Simulation summary

According to HSE, Er on Al's site in Al7BN8 (Cm) (an ordered alloy, on the 4b site with 4 N neighbours at a mean 1.90 Å) (remark: this charge state isn't settled) has a distance from the Er atom to its nearest neighbour, N (charge -2) of 2.17 Å and a displacement of the Er atom from the lattice site (charge -2) of 0.17 Å.